| Formula | Space group | System | Functional | Remark | Result |
|---|---|---|---|---|---|
| zinc at the coincidence-lattice interface of copper (111) with the titanium-terminated (111) face of TiN | - | area per solute 0.66 nm², supercell with 4:3 surface cells, rotation angle 30°, in-plane strains in TiN of -2.4% and -2.4% | RPBE | the same calculation in r2SCAN missed its lab check; an idealized interface, with no sites tried inside the TiN; the conductor would break within itself first | Rice-Wang change in work of separation per solute atom, solute on the Cu fracture surface (negative if embrittling) -0.13 eV |
| Ru(CH₃)Cl₃ + H → RuCl₃ + CH₄ reaction with all species adsorbed on Ru(0001) | - | - | rev-vdW-DF2 | the saddle is only one stage's, and another may be higher; DFT didn't follow the whole path | transition-state Ru–C bond length for the bond being broken 2.15 Å; carbon-hydrogen distance in the activated complex (bond being formed) 1.49 Å; ν‡ (magnitude of the imaginary frequency, fixed slab) 480 cm-1; q_ads(TS), net Bader charge -0.85 e; zero-point energy correction to the forward activation energy 0.04 eV |
| gaseous Li(O2CH) | - | name: (formato)lithium | ωB97X-D3(BJ) | - | zero-point energy EZP 0.659 eV; smallest harmonic wavenumber 246 cm-1; ω_max (harmonic) 3014 cm-1 |
| [MoO₂(C₇H₅O₃)(OH)(H₂O)] in aqueous solution | - | distorted octahedral, singlet, ligand bound by 1 carboxyl O and 1 phenolic O, protonated at carboxyl O; ligand, in any protonation state: salicylate | ωB97M-V/SMD//B3LYP-D4 with no outer waters | - | q_IAO(Mo) 1.87 e; intrinsic atomic orbital charge on the salicylate ligand -0.35 e; mean q_IAO per oxo ligand -0.62 e; hydroxo ligand charge q(OH) from IAO population analysis -0.40 e; IAO charge on the water ligand 0.11 e; net atomic charge of the most positive H from IAO population analysis 0.441 e |
| initially bare Mo(100), after adsorbing 15.2 F per nm² | - | reaction HF(g) → F(surface) + 1/2 H2(g), 0.79 nm² cell | rev-vdW-DF2//r2SCAN+rVV10 | r2SCAN+rVV10 missed its lab check; r2SCAN+rVV10's magnetism here may be an artefact | mean energy of reaction for building up this coverage from zero -1.25 eV |
| HfO₂ (polar orthorhombic, No. 29) doped with Gd and Ta on 12.5% and 12.5% of the cation sites respectively | - | zero stress, single Hf₂₄Gd₄Ta₄O₆₄ SQS, homogeneous polarization switching via the tetragonal phase | r2SCAN+rVV10 | - | mean distance moved by the anions relative to the cations 0.571 Å; average effective charge carried by an anion during switching -1.96 e |
| SiCl on the Co/Si-terminated (100) surface of CoSi | - | - | optB88-vdW//rev-vdW-DF2 | the same calculation in rev-vdW-DF2 missed its lab check | E_form (ref. SiH₄(g), HCl(g), H₂(g)) -1.40 eV |
| Ga₂O₃ in the amorphous state | - | O atom (bonded to 4 Ga; 3.24 Å from the defect) at an O vacancy (charge +2; the missing O was bonded to 3 Ga; nearest metals Ga at 2.4 Å, Ga at 2.5 Å, Ga at 2.6 Å, Ga at 3.5 Å and Ga at 3.5 Å) | HSE06 on r2SCAN geometries | such values missed their lab check; a learned potential made the glass; includes a lasting rearrangement of the glass | ¹⁷O quadrupolar coupling constant C_Q -0.92 MHz |
| polar o-phase (Pca21) Hf₀.₅Zr₀.₅O₂(001) with RhAl(110) top and bottom contacts shorted together | - | 8 cation planes thick, ordered alloy, CsCl-type RhAl strained to fit the film, abrupt single-domain model, polarization counted from cubic fluorite, polarized from bottom to top, with one O moved from the film's outermost layer into the electrode at the bottom interface, one per 79 Å², neutral cell | r2SCAN+rVV10 | not checked against measurements; an electrode reconstructed; an unfinished lab check has two electrodes in the wrong order | E(O moved into electrode) − E(O on its original site) 1.36 eV |
| hydrogenated amorphous silicon carbonitride (SiCN:H) with 39% H (modelled as Si36N22C28H54) | - | reaction Si-H + H2S → Si-SH + H2 of one molecule with one Si-H bond, at one 1.49 Å bond picked for a low transition state, with the attacked Si bonded to 1 H, 2 N and 1 C, and the leaving H to 1 Si | r2SCAN on r2SCAN+rVV10 geometries | the same calculation in r2SCAN+rVV10 missed its lab check on reaction energies; the glass is a bond-switching model | reaction energy ΔE (from the isolated molecule and bare glass, byproduct released as gas, negative if favorable) -0.38 eV |
| CF3 adsorbed on bare Si(100), with buckled dimers (p(2×2)) | - | coverage 0.85 per nm², intact | rev-vdW-DF2//r2SCAN+rVV10 | the same calculation in r2SCAN+rVV10 missed its lab check; at best metastable, as a reacted form is lower in r2SCAN+rVV10 | E_ads (negative for stable adsorption) -2.79 eV |
| the gas-phase dissociative electron attachment e⁻ + EtCOMe → CH3CHC(O)CH3⁻ + H | - | parent molecule: 2-butanone | r2SCAN-D4//ωB97X-D3(BJ) | not checked against measurements | thermochemical threshold at 0 K 2.23 eV |
| cubic Sc2O3 | Ia-3 | N on O's site, in its lowest form at each charge | hybrid DFT (HSE06) | the supercell may bias an open shell's anisotropy; not checked against measurements | algebraically smallest eigenvalue of Pij, the elastic dipole tensor, in the 0 charge state (positive if the crystal expands) 1.2 eV; P2 (q = 0), elastic dipole tensor eigenvalue with P1 ≤ P2 ≤ P3 (positive for expansion) 2.3 eV; largest principal value of the elastic dipole tensor in charge state 0 (positive for lattice expansion) 4.6 eV |
| a-InGaZnO (In:Ga:Zn = 3:1:1) | - | O atom (neighbours Zn at 1.95 Å (which has 4 O), In at 2.04 Å (4 O), In at 2.11 Å (6 O); 3.3 Å from the defect) at an O vacancy (charge +1; the missing O was bonded to 2 In and 1 Ga; nearest metals Ga at 1.8 Å, In at 2.0 Å, In at 2.9 Å, In at 3.3 Å and Zn at 3.3 Å) | LAK on r2SCAN geometries | not checked against measurements; a learned potential made the glass; this form is never the stable one in HSE06 | Fermi contact coupling A_iso of ¹⁷O -36.7 MHz; smallest-magnitude principal component of the oxygen-17 hyperfine interaction -28.5 MHz; ¹⁷O hyperfine coupling Ayy (intermediate-magnitude principal value) -28.9 MHz; largest-magnitude ¹⁷O A-tensor principal component -52.8 MHz |
| CH on S's site in free-standing monolayer 2H-MoS2 | - | - | r2SCAN+rVV10 | such values missed their lab check | acceptor level (0/-) above Ev 0.46 eV; acceptor level (0/-) below Ec 1.31 eV; ε(0/-1) vs. vacuum -5.70 eV |
| In-Zn-O in the amorphous phase (In:Zn at. ratio 1:1) | - | O atom (bonded to 3 In and 1 Zn; 3.40 Å from the defect) at an O vacancy holding two H (charge +2; as one H on metal and a hydroxyl; the missing O was bonded to 2 In and 1 Zn; nearest metals Zn at 1.9 Å, In at 2.0 Å, In at 2.3 Å, In at 3.2 Å and In at 3.4 Å) | LAK on r2SCAN geometries | such values missed their lab check; a learned potential made the glass | ¹⁷O quadrupolar coupling constant C_Q -1.19 MHz |
| Ga-Zn-O in the amorphous phase (Ga:Zn at. ratio 1:2) | - | Ga atom (bonded to 4 O; 3.62 Å from the defect) at an O vacancy (charge +2; the missing O was bonded to 2 Ga and 2 Zn; nearest metals Ga at 2.1 Å, Zn at 2.4 Å, Zn at 2.8 Å, Ga at 3.0 Å and Zn at 3.4 Å) | DFT (r2SCAN) | such values missed their lab check; a learned potential made the glass; includes a lasting rearrangement of the glass | ⁷¹Ga NMR quadrupolar coupling parameter C_Q 22.2 MHz; electric field gradient asymmetry parameter 0.19 |
| an O vacancy near the interface of Al2O3 on Al0.25Ga0.75N(0001) | - | 2.9 Å into the amorphous Al2O3 from interface 2, the N face, (000-1), of Al0.25Ga0.75N against Al2O3, at a site bonded to 3 Al | DFT (r2SCAN) | one site in one model; a metastable level in HSE06; includes a wider rearrangement of the stack; a lower structure may be missing; the same calculation in HSE06 missed its lab check | +2/+1 CTL relative to the Al₀.₂₅Ga₀.₇₅N VBM 1.60 eV |
| freestanding (110)-oriented film of rocksalt AlN (Fm-3m, 12 cation layers thick) | - | unpassivated | r2SCAN on r2SCAN+rVV10 geometries | not checked against measurements | γ_surf (mean of both faces) 3.5 J/m2; ΔE vs. bulk WZ (P63mc) 755.0 meV per cation; energy of the crystal that it was cut from relative to the bulk wurtzite (P63mc) phase 331.0 meV per cation; magnitude of the vacuum-level step across the film 0.00 eV |
| free pair of neutral phosphorus and niobium atoms | - | lowest-energy state found, ratio of the interatomic potential to the unscreened nuclear repulsion | scalar-relativistic r2SCAN | not checked against measurements | Coulomb screening function at an internuclear distance of 1.1 Å 0.00870; Coulomb screening function at an internuclear distance of 1.2 Å 0.00598; Coulomb screening function at an internuclear distance of 1.3 Å 0.00402; Coulomb screening function at an internuclear distance of 1.4 Å 0.00262; Coulomb screening function at an internuclear distance of 1.5 Å 0.00159; Coulomb screening function at an internuclear distance of 1.6 Å 0.000747 |
| atomic H adsorbed on GaN(0001), with three F for every four top Ga atoms | - | surface concentration 0.95E14 cm-2 | r2SCAN+rVV10 | not checked against measurements; distant slab atoms move, so it may depend on the cell's size; the slab has an unscreened polarization field; a bond of the surface opens | E_ads (negative for stable adsorption) -1.74 eV; adsorption energy relative to ½ H₂ 0.60 eV |
| atomic fluorine on the Ru/Si-terminated (110) face of CsCl-structured RuSi | - | cell cross-section 0.97 nm^2 | RPBE//rev-vdW-DF2 | not checked against measurements; the surface itself rearranges; at best metastable in rev-vdW-DF2; lies above a mixture of thinner and denser layers in rev-vdW-DF2; may be far too high, as forms that rebuild the surface were set aside | E_f per adsorbate at 14.4 nm⁻² (average, referenced to F₂(g)) -2.81 eV; E_f per adsorbate at 15.4 nm⁻² (average, referenced to F₂(g)) -2.84 eV |
| free-standing (110) slab of tetragonal (P42/nmc) Hf₀.₅Zr₀.₅O₂ with 8 cation layers | - | indexed on a 3.6 × 3.6 × 5.2 Å cell, Hf and Zr in alternate planes, in-plane lattice relaxed, with areas as cut, bare | HSE06 on r2SCAN+rVV10 geometries | this method missed its lab check; the k-mesh can miss a band edge | E_vac − E_VBM(bulk) averaged over both surfaces 9.02 eV |
| O vacancy with added H near the amorphous Al₂O₃/amorphous InGaZn₄O₇ interface | - | at a depth of 1.9 Å in amorphous Al₂O₃ from interface 1 | DFT (r2SCAN) | one site in one model; one charge is only metastable; the passivant doesn't stay bonded at the defect; the same calculation in HSE06 missed its lab check | (+3/+1) charge transition level above the a-InGaZn₄O₇ VBM 1.89 eV |
| In-doped 4H-SiC (P6₃mc, 1.0×10²¹ cm⁻³, 2.08% of Si sites substituted) | - | periodic supercell, dopant charge state q = 0, h site next to 4 C, undoped r2SCAN cell parameters, site point group 3m, SOC not included | DFT (r2SCAN) | not checked against measurements; another form is close in energy, and other methods may prefer it | depth of the Fermi level below the VBM 0.115 eV; Fermi level position below the conduction band minimum 2.683 eV |
| N vacancy near the interface of Si₃N₄ on polar Al₀.₂₅Ga₀.₇₅N surfaces | - | 1.2 Å into the amorphous Si3N4 from interface 1, the metal face, (0001), of Al0.25Ga0.75N against Si3N4, at a site bonded to 1 Ga + 2 Si | hybrid DFT (HSE06) | one site in one model | net magnetic moment (spin only) in charge state +3 0.00 μB; closest Si···Ga approach across the vacancy at charge state +3 3.68 Å |
| a 4-atom Mo cluster on α-cristobalite SiO2(101) with 4.9 NH2 per nm² | - | lowest form found, unreacted with the surface | DFT-PBEsol | the same calculation in r2SCAN+rVV10 missed its lab check; may include a change of the surface itself; rests on an intact structure that is metastable against reacting with the surface; the program warned about an electronic state; the surface is metastable, as it has a lower form | energy to remove one atom from the cluster as an isolated adatom 4.94 eV |
| scission of surface-bound CCHCHCCO into surface-bound CCHCHC and CO on Rh(211) | - | - | optB88-vdW//rev-vdW-DF2 | the same calculation in rev-vdW-DF2 missed its lab check | ETS − EIS, with the adsorbed reactant as initial state 0.62 eV |
| alpha-Al₂O₃ | - | C dopant on an O site neighboring a N dopant on an O site, charge +2, spin 1/2, about C1 symmetry, nucleus: Al with 5 O at 1.86 to 2.00 Å and 1 N at 1.96 Å, 2.86 Å from the atom with the most spin | DD-PBE0 on HSE06 geometries | the sign means little, as η is near 1 | quadrupole coupling constant CQ(²⁷Al) -2.99 MHz |
| the gas-phase reaction GaMe2(nBu) → GaHMe2 + C4H8 | - | C4H8: 1-butene | transition-state theory on r2SCAN-D4//PBE0-D3(BJ) | not checked against measurements | log10(k∞/s⁻¹) at 200 °C -0.6; log10(k∞/s⁻¹) at 300 °C 1.9; log10(k∞/s⁻¹) at 400 °C 3.6 |
| amorphous InGaZnO4 (cooled at 3 K/ps) | - | O atom (bonded to 1 In, 1 Ga and 1 Zn; 3.52 Å from the defect) at an O vacancy holding two H (charge +2; as one H on metal and a hydroxyl; the missing O was bonded to 3 In and 1 Zn; nearest metals In at 2.1 Å, In at 2.1 Å, In at 2.6 Å, Zn at 2.7 Å and Ga at 3.2 Å) | LAK on r2SCAN geometries | such values missed their lab check; a learned potential made the glass | ¹⁷O quadrupolar coupling constant C_Q 3.07 MHz |
| cubic C | #227 | substitutional F, charge state -1, 2 unpaired electrons, free-carrier scattering neglected | PBEsol (partly with r2SCAN force constants) + T-matrix and Boltzmann transport | the same calculation in r2SCAN missed its lab check on dopants that give free carriers; leaves out scattering by the defect's spin or reorientation; from a small supercell, whose images affect the defect strongly | lattice heat conductivity for 1 × 10¹⁷ defects per cubic centimetre at 300 K 2300 W/mK; lattice thermal conductivity at 300 K for a defect concentration of 1 × 10¹⁸ cm⁻³ 2170 W/mK; lattice thermal conductivity at 300 K for a defect concentration of 1 × 10¹⁹ cm⁻³ 1550 W/mK; κ_latt(300 K) at a defect concentration of 1×10²⁰ cm⁻³ 624 W/mK; lattice thermal conductivity at 300 K for a defect concentration of 1 × 10²¹ cm⁻³ 218 W/mK |